Crystal  Symmetry  Method  Mass per unit volume [g/cm^3]  ⟨dNN⟩ [Å]  a [Å]  c lattice constant [Å]  Average Ag-site bond length (4 nearest neighbors) [Å]
EuPdAgAs2  No. 129  DFT (PBE)  8.193  2.711  4.460  10.52  2.726